Calculated properties

| Crystal | Space group | System | Method | Remark | Energy difference ΔE with respect to the fluorite structure [meV per atom] |
|---|---|---|---|---|---|
| cubic SrF<sub>2</sub> | Fm-3m, #225 | initial structure: Pnma | optB88-vdW | doubtful: it includes the strain energy of another functional's geometry | -0.05 |
| hexagonal BaF<sub>2</sub> | P-62m, #189 | - | optB88-vdW | - | -6.610 |
| fluorite CaF<sub>2</sub> | - | relaxed from Immm | RPA@r2SCAN | - | -1.380 |